titanium tin oxide (Ti2SnO5) in P2_1/c, No. 14 by r²SCAN -> computed Kane parameter E_p for the transition across the lowest direct bandgap 0.03 eV
cesium selenide (Cs2Se3) in Imm2, No. 44 by HSE -> computed minimum vertical gap between the valence and conduction bands 2.04 eV
PdNaPCl6 in P1, No. 1 by G0W0 with the Bethe-Salpeter equation (from r²SCAN) -> computed optical band gap (G0W0-BSE) 2.17 eV, lowest direct exciton energy (G0W0+BSE) 2.25 eV, E_b (lowest singlet exciton, G0W0 QP levels) 2.10 eV
intermetallic Sr3LaPd4 in Im-3m, No. 229, treated as non-magnetic by r²SCAN -> volume per atom 25.0 Å3/atom
lanthanum magnesium iodide (LaMg2I7) in P2_1/m, No. 11 by HSE06+D3 -> computed minimum vertical gap between the valence and conduction bands 2.82 eV, computed band gap including spin-orbit coupling 2.52 eV, ρ 5.11 g cm⁻³, E_hull (compound itself excluded from the hull) 23 meV atom⁻¹
copper zinc germanide (Cu2Zn2Ge) in P-3m1, No. 164 by r²SCAN -> ΔE_f 0.02 eV per atom
rubidium copper rhodium bromide (Rb2CuRhBr6) in Fm-3m, No. 225 by r²SCAN+rVV10 -> ΔE_f -1.08 eV per atom
lithium mercury tin selenide (Li2HgSnSe4) in I-4, No. 82 by HSE -> ΔE_f -0.80 eV per atom
K2NO2I in Cm, No. 8 by r²SCAN -> volume per atom 27.0 Å3/atom
cesium sodium bismuth bromide (Cs2NaBiBr6) in I4/m, No. 87, temperature: 300, bands: hse06, carriers: holes, doping: 19 by derived from HSE06 and from r²SCAN's bands fitted to HSE06's (with spin-orbit coupling) -> computed band gap including spin-orbit coupling 3.13 eV
Ba2NO6H3 in P-62m, No. 189 by r²SCAN+rVV10 -> computed minimum vertical gap between the valence and conduction bands 3.11 eV
Th3LiAsO5 in P4/nmm, No. 129, temperature: 300 by r²SCAN -> maximum directional lattice thermal conductivity at 300 K from the Boltzmann transport equation with r2SCAN 10.12 W m-1 K-1, lattice contribution to the thermal conductivity at 300 K (directional average, single isotope per element, r2SCAN + BTE) 7.88 W m-1 K-1, four-phonon contribution to the total scattering rate of heat-carrying phonons at 300 K (BTE, r2SCAN) 4 %, κ-weighted median phonon MFP (r2SCAN, BTE, 300 K) 19.8 nm